DFT results

crystal  symmetry  functional  formation energy from the elements [eV per atom]
cubic perovskite CsMgCl3  Pm-3m  BLYP  -2.02